formula & space group & method & remark & excess enthalpy over a mechanical mixture of Fddd Ca$_2$GeS$_4$ and Fddd Sr$_2$GeS$_4$ [meV atom⁻¹] \\
\hline
SrCa$_3$Ge$_2$S$_8$ & C2 & r²SCAN0 & doubtful: it includes the strain energy of another functional's geometry & 2.622 \\